Calculated properties

crystal; symmetry; functional; atomic volume [Å^3/atom]
IrNiSn4; P4/mmm; HSE06; 20.5